Crystal  Case  Theory  Remark  Result
amorphous indium gallium zinc oxide with an atomic ratio of In:Ga:Zn = 3:2:1  Ga atom (bonded to 5 O; 3.35 Å from the defect) at an O vacancy holding one H (charge -1; as H on metal; the missing O was bonded to 2 In and 2 Ga; nearest metals Ga at 1.6 Å, Ga at 1.7 Å, In at 2.5 Å, In at 2.9 Å and In at 3.5 Å)  r2SCAN meta-GGA  such values missed their lab check; a learned potential made the glass; metals trap two of the electrons, and in HSE06 such forms are almost never as stable as charge +1; includes a lasting rearrangement of the glass  ⁷¹Ga quadrupolar coupling constant C_Q -21.5 MHz; quadrupolar asymmetry parameter η_Q 0.28
an O vacancy near the interface of orthorhombic HfO2(100) on amorphous SiO2  0.3 Å into the orthorhombic HfO2 from interface 2, at a site bonded to 2 Hf + 1 Si  TASK  one site in one model; a metastable level in HSE06; the defect moves or rebonds away from this site; a nearby site is lower; a lower state of another sort isn't counted; not converged with the cell's size; the same calculation in HSE06 missed its lab check  CTL (+2/+1) relative to the o-HfO₂ VBM 4.79 eV
single Cr adatom on the Rh(110) surface  -  transition-state theory on PBEsol  the same calculation in r2SCAN+rVV10 missed its lab check on barriers; the prefactor is assumed, and may be tenfold off  exchange rate per path with a surface atom at 25 °C 1400 s⁻¹; exchange rate per path with a surface atom at 100 °C 87000 s⁻¹; exchange rate per path with a surface atom at 250 °C 9.8e+06 s⁻¹; exchange rate per path with a surface atom at 400 °C 1.3e+08 s⁻¹
Si₄O₅N₂ glass  reaction Si-O + HBr → Si-Br + H-O of one molecule with one Si-O bond, single site chosen for a low-energy TS and product: bond length 1.64 Å, Si under attack bound to 3 O and 1 N, departing O bound to 2 Si with a bond angle of 94°  r²SCAN+rVV10  this method missed its lab check on reaction energies; a learned potential made the glass  reaction energy ΔE referenced to the isolated molecule and the bare glass, negative if favorable -0.47 eV